{"compound": "methylated amorphous SiO2 (a model of SiOCH), with 2.8 Si-CH3 and 1.4 OH per nm²", "system": "reaction Ru(C6H6)(chd) → Ru(C6H6)* + chd (with further changes of bonds; Ru(C6H6)(chd) = (benzene)(1,3-cyclohexadiene)ruthenium), 1.45 nm² cell", "method": "r²SCAN+rVV10", "remark": "one patch of a glass that a learned potential made; other bonds change too; the slab may have a lower form", "Ru–O separation at the saddle point for the bond that forms [Å]": 2.26, "smallest of the 4 scissile ruthenium–carbon bond distances at the transition state [Å]": 2.14, "longest ruthenium–carbon distance in the transition state among the 4 such bonds broken in the reaction [Å]": 3.76, "minimum possible magnitude of the transition state's imaginary frequency [cm-1]": 1045}
{"compound": "beta-silicon nitride", "space_group": "No. 176", "system": "Au dopant on a Si site, charge 0, spin 1/2, about C1 symmetry, nucleus: N with 3 Si at 1.78 to 1.81 Å, 3.15 Å from the atom with the most spin", "method": "DD-PBE0 on HSE06 geometries", "remark": "the ground state is unsure", "isotropic ¹⁴N hfcc [MHz]": 3.84, "dipolar hyperfine coupling T of ¹⁴N (A∥ = A_iso + 2T) [MHz]": 1.29, "¹⁴N NQCC [MHz]": -1.18, "site spin magnetisation (Voronoi-cell integration) [electrons]": 0.022}
{"compound": "gaseous NiCl2(py)", "system": "name: dichloro(pyridine)nickel", "method": "PBE0-D3(BJ)//ωB97X-D3(BJ)", "remark": "not checked against measurements; a ground state's spin is unsure", "adiabatic ionization energy [eV]": 9.31}
{"compound": "zinc-blende GaP", "space_group": "F-43m", "system": "interstitial Mg, in the lowest form on its migration path", "method": "DFT (PBEsol)", "remark": "not checked against measurements", "relaxation volume for q = +2, EF at the VBM [Å^3]": 20.1, "relaxation volume of the defect with charge +2, electron chemical potential at the CBM [Å^3]": 13.4}
{"compound": "gaseous HfCp2Me⁺", "system": "singlet, cation of: bis(cyclopentadienyl)(methyl)hafnium", "method": "ωB97X-D3(BJ)", "Hf partial atomic charge (Hirshfeld) [e]": 0.74, "net Hirshfeld charge per cyclopentadienyl (Cp) ligand [e]": 0.21, "sum of Hirshfeld atomic charges over the CH3 ligand [e]": -0.16}
{"compound": "amorphous-phase InGaZnO4", "system": "O atom (of a hydroxyl; neighbours Ga at 2.01 Å (which has 5 O), Zn at 2.01 Å (4 O), Zn at 2.10 Å (5 O); H at 0.971 Å; 0.97 Å from the defect) at interstitial H (charge +1; as a hydroxyl; nearest metals Ga at 2.4 Å, Zn at 2.4 Å, Zn at 2.5 Å, Zn at 2.8 Å and Ga at 2.9 Å), convolved with a 1 eV broadening function, energies calibrated on the observed peak of ZnO", "method": "r²SCAN with half a core hole", "remark": "such values missed their lab check; a learned potential made the glass", "E_onset (O K-edge, σ = 0.25 Mb) [eV]": 534.50, "O K-edge XAS centroid (528–548 eV) [eV]": 540.43, "O K-edge absorption peak energy (single peak) [eV]": 540.1}
{"compound": "Cu at the (20-21)[1-210] symmetric tilt grain boundary of hcp Ru", "system": "replacing the least crowded ruthenium atom, one solute atom for every 0.72 nm²", "method": "r2SCAN meta-GGA", "remark": "this method missed its lab check", "energy change on moving the solute from a substitutional site in bulk Ru to the segregation site [eV]": -0.58}
{"compound": "RuAl", "space_group": "Pm-3m", "system": "Co on Al's site", "method": "r²SCAN + defect scattering theory", "remark": "not checked against measurements; it's magnetic in only some functionals", "residual resistivity per atomic percent in the dilute limit [μΩ cm per at.%]": 6.48}
{"compound": "gaseous GaF3(CO)⁺", "system": "doublet, in loosely held pieces, cation of: carbonyltrifluorogallium", "method": "ωB97X-D3(BJ)", "remark": "DFT may falsely share the charge between the ion's pieces", "E_ZPE [eV]": 0.357, "ω_min (harmonic) [cm-1]": 57, "highest harmonic frequency ω_max [cm-1]": 2179}
{"compound": "β-molybdenum disilicide", "system": "C dopant on a Si site", "method": "r2SCAN meta-GGA", "remark": "this charge state isn't settled; may be far off, from a poor partition", "QTAIM charge of the C atom with the defect in the 0 charge state [e]": -1.38, "QTAIM charge of the C atom with the defect in the -2 charge state [e]": -2.26, "QTAIM charge of the C atom with the defect in the -4 charge state [e]": -2.63}
{"compound": "GaSb (gallium antimonide)", "system": "W dopant on a Ga site", "method": "DD-RSH-CAM", "W–Sb nearest-neighbour bond length for charge +1 [Å]": 2.65, "displacement of W from the lattice site in charge state +1 [Å]": 0.12, "W–Sb nearest-neighbour bond length for charge 0 [Å]": 2.65, "displacement of W from the lattice site in charge state 0 [Å]": 0.07, "W–Sb nearest-neighbour bond length for charge -1 [Å]": 2.58, "displacement of W from the lattice site in charge state -1 [Å]": 0.01}
{"compound": "the transition state in the aqueous oxidation of the Si-H bond of Si(SiH3)(SnH3)(OH)-H (a cluster model of SiGeSn) by H2O2", "system": "3 further explicit waters, etchant at 1 mol/L, one-step oxidation; at this point: Si-O forms, H-O forms, Si-H breaks, O-O breaks and 3 H transfers", "method": "ωB97M-V/SMD//B3LYP-D4", "remark": "probably too high, as this functional overestimates saddles with a long O-O bond", "Wiberg bond index of the Si–H bond to the leaving group": 0.56, "intrinsic atomic orbital (IAO) charge on the Si center [e]": 0.66, "IAO partial charge of the leaving hydrogen atom [e]": -0.02, "forming-bond Si–O Wiberg index": 0.10}
{"compound": "Ta-substituted 2H-WS2 (P63/mmc, 2% of W replaced, N_Ta = 3.7×10²⁰ cm⁻³)", "system": "neutral dopants periodically arranged in the layered bulk, cell fixed to the undoped r2SCAN+rVV10 one, spin-orbit interaction omitted", "method": "r²SCAN on r²SCAN+rVV10 geometries", "remark": "not checked against measurements", "hole Fermi energy measured down from the top of the valence band [eV]": 0.247, "E_CBM − EF [eV]": 1.370}
{"compound": "4H-silicon carbide", "system": "complex formed by a P dopant on a Si site and a N dopant on a C site, ground-state configuration in each charge state", "method": "DD-r²SCAN", "remark": "not checked against measurements", "lowest eigenvalue of the elastic dipole tensor in charge state 0 (positive for lattice expansion) [eV]": -4.8, "intermediate eigenvalue of the elastic dipole tensor in charge state 0 (positive for lattice expansion) [eV]": -3.9, "largest principal value of the elastic dipole tensor in charge state 0 (positive for lattice expansion) [eV]": 10.3}
{"compound": "Si(100) 2×1 with both atoms of every dimer bearing one H", "system": "etch step H2O2(g) → H2O (near the surface, with no covalent bond to it) + O (on its neighbour Si and the site's own Si), with the surface's Si-Si (the named bond) parted (the first reaction of H2O2 near the Si-Si back bond of (*Si)2SiF2; once the site has reacted with 1 HF), in-plane supercell area: 1.18 nm2", "method": "r²SCAN+rVV10", "remark": "not checked against measurements", "initial-state adsorption energy E_ads (negative values indicate binding) [eV]": -0.35, "ΔE_rxn (separated reactants → product) [eV]": -5.64}
{"compound": "clean Si0.5Ge0.5(001)-2×1", "system": "band of the scissor of AsH2 bonded to Si (one mode per cell) at the reacting site after the step AsH3(g) → AsH2* + H* (at the two atoms of one dimer (bare Si and bare Si)), slab model with a cell area of 2.5 nm²", "method": "r²SCAN+rVV10", "remark": "not checked against measurements; this method's intensities are noisy on Si and Ge, and weak ones by twofold or more; the product may have lower forms", "per-cell infrared absorption intensity for light polarized normal to the surface [km/mol]": 2.5}
{"compound": "Mo(111) with adsorbed CH3F", "method": "rev-vdW-DF2", "remark": "this method missed its lab check on binding energies", "Gibbs adsorption energy within the harmonic approximation at 200 °C and 10 Pa [eV]": 0.63, "Gibbs adsorption energy within the harmonic approximation at 300 °C and 10 Pa [eV]": 0.82, "Gibbs adsorption energy within the harmonic approximation at 400 °C and 10 Pa [eV]": 1.02}
{"compound": "an isolated pair of neutral Mn and Zr atoms", "system": "lowest electronic state found", "method": "scalar-relativistic r²SCAN", "splitting between the two lowest-energy electron configurations found (R = 1.6 Å) [eV]": 0.25, "splitting between the two lowest-energy electron configurations found (R = 1.8 Å) [eV]": 0.75, "splitting between the two lowest-energy electron configurations found (R = 2 Å) [eV]": 0.77}
{"compound": "polar orthorhombic (Pca21) Hf0.5Zr0.5O2 with Y on 6.25% of the cation sites and compensating vacancies on 1.56% of the O sites", "system": "(001) film at 0% biaxial strain, one quasi-random Hf15Zr15Y2O63 cell, single domain, axis 1 the long one and 3 along the polarization as counted from fluorite", "method": "DFT-LDA", "remark": "not checked against measurements", "elastic stiffness constant C44 [GPa]": 85, "elastic stiffness constant C55 [GPa]": 85, "elastic stiffness constant C66 [GPa]": 121}
{"compound": "the aqueous cleavage of the Al-O bond of [Al(OH)3-OSi(OH)3]⁻ (a cluster model of a silicate of Al) by H2O2 (keeping its O-O bond)", "system": "3 further explicit waters, etchant at 1 mol/L, a path on which the metal first binds the new group", "method": "ωB97M-V/SMD//B3LYP-D4", "remark": "this method missed its lab check; the metal has fewer neighbors than in many solids, so may react far more easily than its film; the metal may hold too few waters; ωB97M-V's barriers on metals are below measured ones; forms with a further bridge, which can be much lower, were left out", "gas-phase electronic term ΔE‡_gas of the Gibbs energy of activation at 25 °C [kJ mol⁻¹]": 133.1, "implicit solvation contribution to the free energy barrier at 25 °C [kJ mol⁻¹]": -58.1, "zero-point correction to the Gibbs free energy barrier at 25 °C [kJ mol⁻¹]": -10.1, "thermal enthalpy term in the activation free energy at 25 °C [kJ mol⁻¹]": -6.8, "−TΔS‡ at 25 °C [kJ mol⁻¹]": 15.1}
{"compound": "the reactant complex of the gas-phase reaction CH3C(O)OH + SiH(OSiH3)3 → H2 + Si(OSiH3)3(OC(O)(CH3))", "system": "singlet; second reactant: a molecular model of a hydride; surface modeled: silica", "method": "r²SCAN-D4//ωB97X-D3(BJ)", "remark": "not checked against measurements", "relative enthalpy at 298 K (vs. separated reactants) [kJ mol⁻¹]": -33.2}
{"compound": "hydroxylated (0001) surface of α-Al2O3 with a bridging OH density of 15.3 nm⁻²", "system": "surface O atom (bonded to H and 2 Al, and to Zr of the adsorbate; donating 2 H bonds to O; level with the adsorbate-free surface's top heavy atom; one of 2 alike) beside the adsorbed product of the step O-H* + ZrCl4 → O-ZrCl3* + HCl, adsorbed at an areal density of 0.73/nm²", "method": "HSE06 ΔSCF on r²SCAN+rVV10 geometries", "remark": "its lab check passed, but had no case like this; the product may have lower forms", "EB(O 1s) (adsorbate-free surface E_vac = 0, calibrated to one experimental line) [eV]": 535.89, "O 1s core-level shift with respect to the substrate line [eV]": 1.74}
{"compound": "α-germanium telluride", "system": "Pt at an interstitial site", "method": "DD-RSH-CAM", "Pt–Ge nearest-neighbour bond length for charge 0 [Å]": 2.43}
{"compound": "CoAl (cobalt aluminide)", "space_group": "No. 221", "system": "free-standing (110) slab, 4.99 nm thick,, 25 atomic layers thick, [1-10] transport direction, T = 300 K", "method": "RPBE on rescaled PBEsol geometries", "remark": "not checked against measurements", "ballistic electrical conductance per unit transverse length [G₀/nm]": 23.9, "specific ballistic conductance Gb/A [×10¹⁵ S/m²]": 0.364, "ballistic conductance per unit area relative to bulk": 0.869, "electrical conductivity normalized to the bulk value for the same constant relaxation time": 0.740}